## Al2 As1 P1 (Cm, no. 8)
PBEsol results
shortest Al–X distance (X any atom): 2.370 angstrom